DFT results

Q: What does r2SCAN+rVV10 give for the Zr_Nb defect at the (11-20) 180° domain wall in R3c LiNbO3 (Y-wall, charge state -1, defect site (0.5, 0.5, 0.5) in rhombohedral coordinates of the non-polar reference structure, 82 Å² wall area per defect)?
A: The shortest bond of Zr (at its best place at the wall) is 2.02 Å, the Bader charge of Zr (at its best place at the wall) is 2.70 e, the shortest bond of Zr (in its preferred domain) is 2.01 Å and the Bader charge of Zr (in its preferred domain) is 2.68 e.

Q: What does r2SCAN+rVV10 give for zirconium substituting for aluminum at the 180-degree domain wall on (21-30) in wurtzite AlN (IDB* with kinks 2.5 u.c. apart, migration step = shift of the existing kinks, q = +1, A_wall = 82 Å² per defect)?
A: The shortest bond of Zr (at its best place at the wall) is 2.02 Å, the Bader charge of Zr (at its best place at the wall) is 2.32 e, the shortest bond of Zr (in its preferred domain) is 2.03 Å and the Bader charge of Zr (in its preferred domain) is 2.31 e.